As4NbSe4Ta3 [C2, No. 5]
functional: PET-OMat-S (machine-learned potential)
remark: doubtful: the cell and its end members may not have kept one structure
energy relative to the composition-weighted average of TaAsSe and NbAsSe in their Immm forms: -0.628 meV atom⁻¹